Computed values

compound; case; method; remark; result
Si₃-back-bonded C dangling bond near the polar-face interfaces of nitrided SiO2 with 4H-SiC; 0.9 Å into the 4H-SiC from interface 2, the C face, (000-1), of 4H-SiC against nitrided SiO2, total charge 0, reaction: C• + H2 → C-H + H; r²SCAN+rVV10; "one path at one site in one model; the same calculation in HSE06 missed its lab check"; "energy of the reaction-path starting point relative to the neutral dangling bond and H2 at infinite separation 0.52 eV; transition-state energy relative to the isolated neutral dangling bond and gas-phase H2 0.64 eV; EFS − E(DB⁰) − E(H2, gas) 0.56 eV; E(separated products) − E(separated reactants) 0.35 eV"
amorphous InGaZnO4 of low density (5.24 g/cm³); O atom (neighbours Ga at 1.85 Å (which has 4 O), Ga at 1.91 Å (5 O), Ga at 1.92 Å (4 O)), defect-free, quenched sample 2, 1 eV broadening, energy scale calibrated to ZnO's measured peak; r²SCAN with a full core hole; "such values missed their lab check; a learned potential made the glass"; "oxygen K-edge photoabsorption onset (defined by σ reaching 0.25 Mb) 533.10 eV; intensity-weighted mean energy of the O K-edge absorption (528–548 eV) 538.84 eV; E_peak (O K-edge XAS, peak 1 of 4) 534.9 eV; absorption peak position E_peak at the O K edge (peak 2 of 4) 536.9 eV; energy of the 3rd of 4 peaks in the O K-edge XAS spectrum 543.2 eV; O K-edge XAS peak position (4th of 4 peaks) 547.1 eV"
initially unmodified, bare monoclinic ZrO2(-111) in which 5.3 O per square nanometre have each given way to 2 F; 1.33 nm² surface cell; r²SCAN+rVV10; -; "energy of the slab's highest occupied electronic state, with the vacuum level at zero -8.69 eV; vacuum-aligned CBM energy of the slab -4.59 eV"
initially bare CoSi2(111), ending in a Si-Co-Si trilayer, after adsorbing 12.8 H per nm²; reaction H(g) → H(surface), 1.10 nm² cell; RPBE//r²SCAN+rVV10; not checked against measurements; avg. reaction energy, zero to current coverage -2.49 eV